Computed values

crystal & case & theory & remark & result \\
\hline
melt-quenched amorphous InGaZnO₄ (quench rate 3 K/ps) & Ga atom (bonded to 4 O; 3.55 Å from the defect) (the lower in shift of 2 such) at interstitial H (charge +1; as a hydroxyl; nearest metals Zn at 2.4 Å, In at 2.7 Å, Zn at 2.9 Å, Ga at 3.0 Å and Zn at 3.0 Å) & r²SCAN & not checked against measurements; a learned potential made the glass; includes a lasting rearrangement of the glass; without the cell's charged background, about 0.2 eV higher per unit of positive charge; with the core hole its sign may differ & Ga 1s binding energy shift without final-state effects, relative to the Ga average in the defect-free film -0.10 eV; defect-induced initial-state shift in the Ga 1s binding energy of the same atom 0.06 eV \\
hydroxylated monoclinic HfO₂(-111) with terminal and bridging OH densities of 2.3 and 2.3 nm⁻² respectively & band of the rock of CH2 bonded to C and S (mixed with the rock of CH3 bonded to C; one mode per cell) at the reacting site after the step OH* + EtSH → SEt* + H2O, 1.3 nm² per periodic cell & r2SCAN+rVV10 & not checked against measurements; the product may have lower forms & integrated IR absorption intensity per cell, polarised along the surface normal 2.9 km/mol \\
gas-phase dissociation Hf(MeCp)2Me(OMe)⁺ → Hf(MeCp)2Me + OCH3⁺ (rearranged) & - & ωB97M-V//ωB97X-D3(BJ) & not checked against measurements & fragmentation energy at 0 K 4.27 eV \\
diamond cubic silicon & substitutional S atom paired with a Cl interstitial (S_Si–Clᵢ), M_tot = 0 μ_B at q = +1, M_tot = 1 μ_B at q = 0 & r²SCAN & it has rearranged away from the named sites; such values missed their lab check & reorganization energy in charge state +1, from the optimized geometry of charge state 0 0.40 eV \\